Simulation summary

compound & symmetry & system & functional & result \\
\hline
In4Sn5 & I4/mmm & neutral Sn vacancy (next to 8 In and 4 Sn), 27-atom cell & DFT-r2SCAN & D(E) averaged from about 0.4 eV below to about 0.4 eV above E$_{F}$ 0.464 states/eV per atom \\
monoclinic FeIr$_{6}$Ga$_{5}$ & C2/m & Pd-on-Ir substitution (Pd$_\text{Ir}$) (next to 1 Fe and 7 Ga), sublattice concentration 1/12 & r²SCAN+rVV10 & D(E) averaged from about 0.4 eV below to about 0.4 eV above E$_{F}$ 0.337 states/eV per atom; DOS spin polarization near E$_{F}$ -17.20 %; total spin magnetic moment of the cell 8.403 Bohr magnetons; largest atomic spin magnetic moment 3.405 Bohr magnetons \\